At the LDA level, the neutral point defect V_Ni (site 1 of 4) in rhombohedral Ca3LaNi8 (R3m) (36-atom supercell, elemental reference states) (remark: doubtful: it includes the strain energy of another functional's geometry) shows a formation energy of 1.5 eV.

At the HSE level, the neutral point defect V_N (2-fold site) in tetragonal Cs2N3Br (P4/mbm) (24-atom supercell, elemental reference states) shows a formation energy of 0.4 eV.

According to r2SCAN+SOC, the neutral point defect V_Nb in cubic Nb3Mo5 (Im-3m) (32-atom supercell) has a DOS within ~0.4 eV of EF of 0.674 states/eV per atom.

According to HSE, the point defect Ga_Hg in trigonal Cd5HgS3Se3 (P3m1) (site fraction 1/4) has a calculated widest band gap in the vicinity of the Fermi level of 1.101 eV and a calculated HOMO-LUMO gap of 0.000 eV.

At the r²SCAN level, the (010) surface plane of monoclinic Y2ScGaN4 (C2/m) (8.1 Å thick) shows an IP of 3.5 eV.

According to r2SCAN+rVV10, an ultrathin sheet of orthorhombic MoReS4 (Pmmn) (thickness 1 layer) has a vacuum work function of 4.6 eV.

At the GGA-PBEsol level, the (010) surface plane of orthorhombic Cd3Se2Te (Imm2) (19.8 Å thick) shows an IP of 5.4 eV.

According to GGA-PBEsol, the (001) surface of BaCuGa2 (Cmcm) (3.5 Å film) has a vacuum work function of 3.7 eV.

According to PBEsol+SOC, the (100) surface of VPd2 (Immm) (4.0 Å film) has a surface energy of 2.3 J m⁻².

At the HSE level, hexagonal SrAu3Ga2 (P6/mmm) (remark: doubtful) shows a DOS within ~0.4 eV of EF of 0.362 states/eV per atom.

At the r2SCAN+rVV10 level, the (010) surface of Ca3Al2Si2 (Immm) (4.5 Å film) shows a surface energy of 1.0 J m⁻².

At the r²SCAN level, Cd substituting for W in W (Im-3m) (1 in 32) shows a substitution energy of 2.3 eV.

At the r²SCAN level, the neutral point defect P_i in orthorhombic Ga6PSb5 (Pmm2) (24-atom supercell) shows a calculated widest band gap in the vicinity of the Fermi level of 0.392 eV and a calculated HOMO-LUMO gap of 0.000 eV.

According to HSE12s, the point defect Co_Rh in cubic LiZrRhSn (F-43m) (site fraction 1/8) has a calculated widest band gap in the vicinity of the Fermi level of 1.465 eV and a calculated HOMO-LUMO gap of 1.465 eV.

At the GGA-PBEsol level, a neutral native vanadium interstitial in trigonal TlMnVBr6 (P312) (27-atom supercell, elemental reference states) shows a formation energy of 1.2 eV.

According to SOGGA, the (101) surface plane of tetragonal Sc2Sb (P4/nmm) (14.7 Å thick) (remark: doubtful: it includes the strain energy of another functional's geometry) has a surface energy of 1.6 J m⁻².

According to SCAN+rVV10, the (010) surface plane of monoclinic CdHgZnSe3 (Cm) (4.2 Å thick) has an E_vac − E_CBM of 3.9 eV.

According to r²SCAN, Si substituting for Al (site 1 of 3) in Ga2Al3N5 (R3m) (1 in 21) has a lattice parameter a of 3.125 Å, a unit-cell parameter c of 38.26 Å, an average distance from the impurity site to the 4 nearest atoms of 1.785 Å and a volume change per atom of -0.200 %.

According to r²SCAN, the point defect Pt_Pd (5-fold site) in orthorhombic La2Pd3TiGe4 (C222) (site fraction 1/9) has a lattice parameter a of 6.073 Å, a unit-cell parameter b of 6.074 Å, a unit-cell parameter c of 10.73 Å, an average distance from the impurity site to the 5 nearest atoms of 2.534 Å and a volume change per atom of 0.028 %.

At the PBEsol+D3 level, rhombohedral SrSiH6 (R-3m) shows a V/N of 9 A^3/atom.

According to r²SCAN, tetragonal Fe3Co3Ni (I4mm) has a V/N of 11 A^3/atom.

According to GGA-PBEsol, the point defect Si_P (site 1 of 2) in rhombohedral Y5P4Sb (R-3m) (site fraction 1/12) has a substitution energy of 2.4 eV.

According to HSE, CaYZn4 (Immm) (remark: doubtful: it includes the strain energy of another functional's geometry) has a ΔEf of -0.3 eV per atom.

According to HSE, the point defect Co_Fe (site 2 of 3) in monoclinic Hf6Fe5Ni (C2/m) (site fraction 1/10) (remark: doubtful: the cell isn't fully relaxed) has a DOS within ~0.4 eV of EF of 0.418 states/eV per atom, a degree of spin polarisation around EF of 16.33 %, a total magnetization of the cell of 9.597 μB and a maximum atom-resolved spin moment of 2.486 μB.

At the r²SCAN level, the (101) surface plane of tetragonal Rh5Zn4Si (P4/mmm) (11.6 Å thick) shows a vacuum work function of 4.1 eV.

According to TM, IrCuZnGa (I-4m2) (remark: doubtful: it includes the strain energy of another functional's geometry) has a ΔEf of -0.3 eV per atom.

At the rVV10 level, the neutral point defect H_i in trigonal Hf3Ti2Se9Te (P3m1) (45-atom supercell) shows a DOS within ~0.4 eV of EF of 0.320 states/eV per atom.

According to r²SCAN, HfPdNi (I4mm) has a ΔEf of -0.6 eV per atom.

At the GGA-PBEsol level, a (110)-cut slab of HfPdCu (ca. 7 Å thick, outermost copper exchanged for cobalt) shows a DOS within ~0.2 eV of EF of 0.947 states/eV per atom, a degree of spin polarisation around EF of -51.48 % and a maximum atom-resolved spin moment of 1.140 μB.

At the HSE level, a (001)-cut slab of CrP4 (thickness ≈ 11 Å) (remark: doubtful) shows a calculated band gap Eg of 0.0 eV.

At the GGA-PBEsol level, monoclinic Ti4Ru6Bi2SbAs (Cm) (remark: doubtful: the gap is so narrow that the bands may be inverted) shows a hole eff. mass (directional harmonic avg.) of 0.562 mₑ.

According to GGA-PBEsol, tetragonal Pd3PtZn2 (P4/mmm) has a V/N of 14 A^3/atom.